m-WO3(001) (clean), reaction HfCl4 → HfCl3* + Cl* (dissociative adsorption), 1.08 nm² cell; transition-state theory on r2SCAN+rVV10 (remark: this method missed its lab check on barriers; the saddle may be that of another motion); log10 of the rate coefficient in s⁻¹ for crossing the barrier out of the adsorbed state at 100 °C: 5.6; log10 of the rate coefficient in s⁻¹ for crossing the barrier out of the adsorbed state at 200 °C: 7.0; log10 of the rate coefficient in s⁻¹ for crossing the barrier out of the adsorbed state at 300 °C: 7.9; log10 of the rate coefficient in s⁻¹ for crossing the barrier out of the adsorbed state at 400 °C: 8.5
amorphous HfOF2, ligand transfer F* + Si(CH3)4 → CH3* + SiF(CH3)3, which hands CH3 to a top Hf atom (originally bonded to 6 F), 1.39 nm² cell; transition-state theory on ωB97M-V//r2SCAN+rVV10 (remark: r2SCAN+rVV10 missed its lab check on barriers; a higher saddle may lie on the way; one site of one small amorphous model; the barrier may be largely the molecule's release from another site); log10 of the unimolecular rate constant in s⁻¹ at 150 °C, adsorbed state to transition state: -12.2; log10 of the unimolecular rate constant in s⁻¹ at 250 °C, adsorbed state to transition state: -7.6; log10 of the unimolecular rate constant in s⁻¹ at 350 °C, adsorbed state to transition state: -4.5